{"compound": "Ga3AlN4", "space_group": "P3m1", "method": "PET-OMAD-S (machine-learned potential)", "elastic constant C44 [GPa]": 89.41, "Poisson's ratio (Hill average)": 0.265, "Vickers hardness (empirical estimate) [GPa]": 15.76, "longitudinal speed of sound in a polycrystal [km/s]": 7.746, "transverse speed of sound in a polycrystal [km/s]": 4.381, "elastic Debye temperature [K]": 649.2}